DFT results

With r²SCAN, we obtain for tetragonal Ga₃AuRh₄ [P4/mmm, No. 123] a lightness (L*) of 78, a CIELAB a* of 0.00, a colour coordinate b* of 3 and a C* value in CIELAB color space of 3. With r²SCAN, we obtain for tetragonal Zn₃PdSr₂Ge₄ [P4̄m2, No. 115] a lightness (L*) of 73, a CIELAB a* of 5, a colour coordinate b* of -6 and a C* value in CIELAB color space of 7. With r²SCAN, we obtain for rhombohedral MoZrC₂ [R3̄m, No. 166] a lightness (L*) of 76, a CIELAB a* of -3, a colour coordinate b* of 6 and a C* value in CIELAB color space of 7. Calculations on Mg2GeBi [R3m] with r2SCAN+rVV10 yield a lightness (L*) of 70, a CIELAB a* of 4, a colour coordinate b* of -9 and a C* value in CIELAB color space of 10.